Calculated properties

According to r²SCAN, Ag2 Bi1 O4 (space group C2/c, monoclinic) has a mean atomic volume of 13.3 Å³/atom.
At the r²SCAN level, Hf2 Si2 Zr1(210) (space group P4/mbm, tetragonal) shows a surface energy of 2.32 J m-2.
According to r²SCAN, O7 Re2(310) (space group Cmc2_1, orthorhombic) (remark: perhaps lowered by a distortion) has a surface energy of 0.12 J m-2.
According to r²SCAN, Mg1 Pt12 Tm3 (space group P4/mmm, tetragonal) has a G-modulus of 82 GPa and an E of 216 GPa.